Within HISS, Al_Cr (site 2 of 2) in Cu2Cr3TaS8 [P2/m] (substitution level 1/6) (remark: not the ground state) is found to have a M_tot per cell of 15 Bohr magnetons and a largest on-site spin moment of 2.930 Bohr magnetons.
Within DFT-HSE06, the (100) face of HfCoGe [Pnma] (16.0 Å thin film) is found to have an E_vac − E_F of 4.7 eV.
The (10-10) face of SrSn2Se3 [P-3m1] (14.8 Å thin film) was studied in HSEsol, where its VBM depth below vacuum equals 5.0 eV.
Within GW (G0W0 from HSE06), BiSbTe2O7 [C2] is found to have a calculated band gap of 4.3 eV.
Within r2SCAN+SOC, the (100) surface of YPd2Sn2 [P4/nmm] (8.8 Å film) is found to have a mean density of states in a window of roughly ±0.2 eV centred on E_F of 0.517 states/eV per atom.
InAlPSb [P3m1] was studied in DFT (LDA) (remark: doubtful: it includes the strain energy of another functional's geometry), where its formation enthalpy equals -0.2 eV per atom.
CaYCu2Ge2 [P-3m1] was studied in DFT-r2SCAN, where its lattice parameter a equals 4.150 Å, its unit-cell edge length c equals 7.992 Å, its density ρ equals 5.590 g/cm^3, its avg. NN distance r_NN equals 2.636 Å and its minimum interatomic distance equals 2.396 Å.
In4GaAlN6 [P3] was studied in DFT-HSE06, where its calculated largest energy gap near the Fermi level equals 1.500 eV and its calculated HOMO-LUMO gap equals 1.500 eV.
Sr_In in indium gallium zinc oxide (InGaZnO4) [R3m] (substitution level 1/4) was studied in BEEF-vdW, where its M_tot per cell equals 0.999 Bohr magnetons and its largest on-site spin moment equals 0.075 Bohr magnetons.
K2Na2SeTe [P4mm] was studied in DFT-PBEsol, where its polycrystalline shear modulus in the Voigt-Reuss-Hill approximation equals 11.07 GPa, its VRH Young's modulus equals 28.06 GPa, its C11 equals 37.47 GPa, its C12 equals 6.50 GPa, its C13 equals 14.83 GPa and its C33 equals 33.93 GPa.
Lu_Ba (9-fold site) in Ba5V5O14 [P-3m1] (substitution level 1/5) was studied in MS0, where its mean density of states in a window of roughly ±0.4 eV centred on E_F equals 0.343 states/eV per atom, its spin polarization ratio near the Fermi energy equals 65.67 %, its M_tot per cell equals 6.774 Bohr magnetons and its largest on-site spin moment equals 2.242 Bohr magnetons.
Al_Si in ZnTiSiO5 [Cc] (substitution level 1/4) was studied in DFT-PBEsol, where its M_tot per cell equals 1 Bohr magnetons and its largest on-site spin moment equals 0.110 Bohr magnetons.
Within HSE12s, the (11-20) surface of Mg2Pd4AuBi [R-3m] (4.5 Å film) (remark: doubtful: it includes the strain energy of another functional's geometry) is found to have a surface formation energy of 0.9 J m⁻².
Within PET-OMAD-S (machine-learned potential), Te_i (q = 0) in Cd3Hg2ZnTe6 [Pm] (24-atom cell, chemical potentials of the pure elements) (remark: doubtful: the cell, or its vacuum, may be too small for this result) is found to have a formation energy E_f of 1.2 eV.
In_As (q = 0) in In4GaNAs4 [I-4] (30-atom cell, chemical potentials of the pure elements) was studied in SevenNet-0 (machine-learned potential), where its formation energy E_f equals 1.2 eV.
Within SCAN+rVV10, a neutral Se vacancy (site 1 of 2) in a sheet of NbSe2I2 (30-atom cell) (remark: doubtful) is found to have a CBM depth below vacuum of 4.1 eV.